TASK gives an N vacancy plus H close to the interface between Si3N4 and a polar face of GaN (1.5 Å from the Ga-face GaN (0001) interface (interface 1) into the amorphous Si3N4) (remark: one site in one model; one charge is only metastable; the glass itself may hold the carrier; the passivant doesn't stay bonded at the defect; the defect moves or rebonds away from this site; the same calculation in HSE06 missed its lab check) a thermodynamic charge-state transition energy (+1/0) from the valence band top of GaN of 0.30 eV.